Calculated properties

CCSD(T)//ωB97X-D3(BJ) predicts that the loss of Cl⁻ from GeH3Cl on gas-phase electron attachment to leave neutral GeH3 (remark: not checked against measurements) has a thermochemical threshold at 0 K of 0.55 eV.

PBE0-D3(BJ)/SMD//B3LYP-D4 predicts that the reaction in water of the OH⁻ anion with the silicon nitride model compound Si(NH2)F2-N(SiH3)2 to break the Si–N bond (3 further explicit waters, etchant at 1 mol/L, an alternative to the lowest path found, associative path) (remark: this method missed its lab check; ωB97M-V's Si-N barriers are far below those from measured etch rates) has a largest free energy barrier at 25 °C measured from the reactants or any preceding minimum of 66.2 kJ/mol.

harmonic transition-state theory on rev-vdW-DF2 gives CH2CHCHC(ads) → CHCHCHC(ads) + H(ads) on Al-terminated γ-TiAl(110) (remark: this method missed its lab check on barriers) a log₁₀ of the forward rate constant kf (s⁻¹) at 200 °C of 8.1, a log₁₀ of the forward rate constant kf (s⁻¹) at 300 °C of 9.0, a log₁₀ of the forward rate constant kf (s⁻¹) at 400 °C of 9.6 and a log₁₀(k_−1/s⁻¹), reverse step, per site with θ = 1 for each reacting adsorbate, T = 300 °C of 1.4.

HSE06 on r²SCAN geometries gives 4H-SiC (P63mc) with Ge on 6.25% of the C sites (3.0×10²¹ cm⁻³) (periodic array of neutral dopants, site beside 4 Si (hexagonal), at the undoped r2SCAN lattice, site symmetry 3m, no spin-orbit coupling) (remark: not checked against measurements) a computed intrinsic band gap of the host material of 3.137 eV.

r2SCAN gives an O atom (neighbours Zn at 1.96 Å (which has 4 O), Zn at 2.03 Å (4 O), In at 2.19 Å (6 O), In at 2.23 Å (6 O); 2.58 Å from the defect) at an O vacancy (charge +2; the missing O was bonded to 1 Ga and 2 Zn; nearest metals Zn at 2.2 Å, Ga at 2.5 Å, Zn at 2.8 Å, Ga at 3.1 Å and Ga at 3.5 Å) in amorphous form of InGaZnO4 (remark: such values missed their lab check; a learned potential made the glass) an electric quadrupole coupling constant C_Q of the O-17 nucleus of 2.30 MHz and a quadrupolar asymmetry of 0.82.

transition-state theory on HSE06-D3(BJ)//r²SCAN+rVV10 predicts that the etch step *Si + *NH2 + HCl(g) → *Si-Cl + NH3(g) (HCl turning NH2 into NH3; once the site has reacted with 2 HCl) on clean (0001)-oriented β-Si3N4 surface (1.50 nm² cell) (remark: not checked against measurements; the products lie above the transition state; the surface is metastable, as it has a lower form) has a log10 of the forward rate per vacant site (s⁻¹) from the gas at a reactant partial pressure of 1 Torr and 250 °C of 4.3, a log10 of the forward rate per vacant site (s⁻¹) from the gas at a reactant partial pressure of 1 Torr and 600 °C of 3.8, a log₁₀ of the surface reaction rate constant k (s⁻¹) from the adsorbed state at 25 °C of 3.8, a log₁₀ of the surface reaction rate constant k (s⁻¹) from the adsorbed state at 250 °C of 7.7 and a log₁₀ of the surface reaction rate constant k (s⁻¹) from the adsorbed state at 600 °C of 9.8.

r²SCAN ΔSCF on r²SCAN+rVV10 geometries gives an S atom (bonded to H and C, and to Al of the surface) of intact adsorbed EtSH on amorphous Al2O3 with 7.2 F per nm² (coverage 0.90 per nm²) (remark: not checked against measurements; one small patch, and a learned potential made the glass; the surface is metastable, as it has a lower form; a bond of the surface opens) a S 2p3/2 CLS (ref. S bonded to H and C in EtSH gas) of 1.35 eV, an initial-state part of the S 2p3/2 shift (relative to S bonded to H and C in gaseous EtSH) of 2.39 eV and a final-state (screening) part of the S 2p3/2 shift (relative to S bonded to H and C in gaseous EtSH) of -1.04 eV.

r2SCAN predicts that a N(O) center in ferroelectric orthorhombic hafnium dioxide (on the 4a site with 3 Hf + 1 O neighbours at a mean 2.21 Å) has a Q_Bader(N), q = +5 of 0.37 e, a Q_Bader(N), q = +4 of 0.05 e, a Q_Bader(N), q = +3 of -0.28 e, a Q_Bader(N), q = +2 of -0.53 e, a Q_Bader(N), q = 0 of -1.30 e and a Q_Bader(N), q = -1 of -1.71 e.

r2SCAN predicts that an O atom (bonded to 1 In and 3 Zn; 3.63 Å from the defect) at an O vacancy (charge +2; the missing O was bonded to 2 In and 2 Zn; nearest metals In at 2.5 Å, Zn at 2.6 Å, Zn at 2.6 Å, Zn at 2.6 Å and In at 2.7 Å) in a-InGaZnO (In:Ga:Zn = 5:1:6) (remark: not checked against measurements; a learned potential made the glass; without the cell's charged background, about 0.2 eV higher per unit of positive charge; with the core hole its sign may differ) has an initial-state O 1s core-level shift (CLS) from the mean O binding energy in the defect-free film of 0.51 eV and an initial-state ΔBE(O 1s) vs. the same atom without the defect of 0.22 eV.

optB88-vdW//rev-vdW-DF2 gives the CH2CH(a) → C2H2(a) + H(a) step on the C49-TiSi2(021) slab terminated by Si (bulk cell with a < c < b) (remark: the same calculation in rev-vdW-DF2 missed its lab check) an energy barrier for the surface reaction from the adsorbed initial state of 0.84 eV.

ωB97M-V//r²SCAN+rVV10 predicts that the reaction Zn* + 2 HCl(g) + PMe3(g) → Zn vacancy holding 2 H + ZnCl2(PMe3)(g) at a top Zn atom (originally bonded to 3 O) on bare wurtzite ZnO(10-10) (1.34 nm² cell) (remark: not checked against measurements) has an overall reaction energy per atom removed of -2.26 eV.

optB88-vdW//rev-vdW-DF2 gives MoCl* + * → Mo* + Cl* on Mo(110), with * a surface site (remark: this method puts whole depositions too far uphill) a reaction energy relative to isolated adsorbed species, without coadsorbate interactions of -0.28 eV.

LAK on r²SCAN geometries gives a Ga atom (bonded to 4 O; 2.59 Å from the defect) at interstitial H (charge +1; as a hydroxyl; nearest metals In at 2.6 Å, Ga at 2.6 Å, In at 2.8 Å, In at 3.1 Å and In at 3.1 Å) in a-InGaZnO (In:Ga:Zn = 3:2:1) (remark: such values missed their lab check; a learned potential made the glass; includes a lasting rearrangement of the glass) a ⁷¹Ga quadrupole coupling constant (C_Q) of 18.7 MHz.

r²SCAN+rVV10 gives BH3 adsorbed on Ru(0001), with a quarter layer of O in hcp hollows (2×2) (coverage 0.99 per nm², intact) (remark: at best metastable, as a reacted form is lower in r2SCAN+rVV10) an adsorbate charge state from Bader charge analysis (net charge, electron gain negative) of -0.17 e and a ΔΦ of 0.00 eV.

PBEsol on r²SCAN geometries gives yttrium interstitial in amorphous SiO2 (mean over cells' lowest sites) (remark: not checked against measurements; a learned potential made the glass) a (+/3+) CTL above the VBM of 1.85 eV and a (0/+) CTL above the VBM of 4.43 eV.

HSE06 gives B4 GaN with 8.33% As occupancy of the anion site (stress-free, Ga48N44As4 cell) (remark: not checked against measurements) a unit-cell edge length a of 3.250 Å and a lattice constant c of 5.286 Å.

transition-state theory on r²SCAN on r²SCAN+rVV10 geometries gives one Cl2 molecule in amorphous silicon oxycarbide with 9% C and no H (modelled as Si42C10O64) (remark: not checked against measurements; the glass is a bond-switching model; may hold only below about 10^2 Pa; for the intact gas, which may also react with the glass; may be too low, as a cell with no path isn't counted; uncertain by an order of magnitude or more; a real film may be far more permeable; in some cells the top is approximate, as no saddle converged) a log₁₀[P/(mol m⁻¹ s⁻¹ Pa⁻¹)] for the dilute gas at 25 °C, 4-cell median of -38.0.

PBE0-D3(BJ)/SMD//B3LYP-D4 with 12 explicit outer waters gives the aqueous equilibrium [Sc(H2O)7]³⁺ + C2H4NO2⁻ ⇌ [Sc(C2H5NO2)(OH)(H2O)4]²⁺ + 2 H2O (ligand, in any protonation state: glycinate) (remark: the same calculation in ωB97M-V/SMD missed its lab check; the method's mean absolute error on like measurements is 2.2 log units) a base-10 logarithm of the binding constant K at 25 °C of 8.6.

PBEsol ΔSCF on HSE06 geometries predicts that a Zn atom (bonded to 4 O at 1.89 to 2.14 Å; 2.4 Å from the defect's centre; 6.8 Å into the amorphous InGaZnO4 from the interface) at an O vacancy (charge +2; 6.5 Å into the amorphous InGaZnO4 from the interface) in a stack of amorphous HfO2 on amorphous InGaZnO4 (remark: atoms' shifts narrowly missed their lab check; one small model of the interface) has a Zn 2p binding energy shift relative to the average inside the defect-free amorphous InGaZnO4 of 0.86 eV, an initial-state component of the Zn 2p binding-energy shift, referenced to the average peak position inside the pristine a-InGaZnO4 of 1.01 eV and a final-state contribution to the Zn 2p core-level shift relative to the mean line inside defect-free amorphous InGaZnO4 of -0.15 eV.

r²SCAN-D4/SMD//B3LYP-D4 gives the aqueous cleavage of the Si-O bond of Si(OSiH3)(OH)2-OSiH3 (a cluster model of SiO2) by H2PO4⁻ (3 further explicit waters, etchant at 1 mol/L, associative path) (remark: this method missed its lab check) a G(reactant complex) − G(separated reactants) at 25 °C of 4.7 kJ/mol, a ΔG‡(TS1) vs. separated reactants (Si–O formation, 25 °C) of 42.4 kJ/mol, a ΔG of the adduct intermediate with respect to the separate reactants at 25 °C of 31.6 kJ/mol, a ΔG_TS2 (Si-O breaking + H transfer, T = 25 °C, relative to the free reactants) of 46.3 kJ/mol and a relative Gibbs energy of the post-reaction complex (25 °C, separated reactants as zero) of 4.6 kJ/mol.

rev-vdW-DF2 predicts that SiI4 adsorption on Ru/Si-terminated CsCl-type RuSi(110) (remark: this method missed its lab check; a pose with a barely broken bond is lower; some starts fell apart, so it may be short-lived) has a ΔE_ads (negative for stable adsorption) of -1.34 eV and a ΔE_form with HI, SiH4 and H2 gases as the energy reference of -4.01 eV.

HSE06-D3//r²SCAN+rVV10 gives Ga(NMe2)3 adsorbed on bare β-Ga2O3(010) (coverage 0.73 per nm², reacted: split into GaC4H12N2 (on Ga and O) and C2H6N (on Ga), 1 Ga-N bond opened) (remark: not checked against measurements; counts from the monomer, though the vapour can be largely dimers; the surface is metastable, as it has a lower form; other products may be lower) a reactive adsorption energy from the gas (negative if exothermic) of -5.07 eV.

r²SCAN+rVV10 gives atomic N adsorbed on fluorinated anatase TiO2(101), with 5.2 terminal F and 5.2 bridging F per nm² (coverage 0.86 per nm²) (remark: a bond of the surface opens) an adsorbate charge state from Bader charge analysis (net charge, electron gain negative) of -0.49 e, a ΔE_vac on adsorption of -0.02 eV and a modulus of the adsorbate's Hirshfeld-projected spin magnetic moment of 0.45 μB.

PBEsol + Boltzmann transport with a constant relaxation time predicts that BaAl2Ge2 [I4/mmm, No. 139] (r2SCAN structure) (remark: the same calculation in r2SCAN missed its lab check on Hall coefficients for a constant mean free path) has an initial slope dρ_H/dB of the ordinary Hall resistivity for B ∥ a at 295 K (negative if electron-like) of -2.90 ×10⁻¹⁰ m³/C, a normal Hall coefficient at 295 K in a weak magnetic field parallel to c (negative for n-type conduction) of 2.71 ×10⁻¹⁰ m³/C and a low-field ordinary Hall constant at 295 K, averaged over field directions (positive if hole-like) of -1.03 ×10⁻¹⁰ m³/C.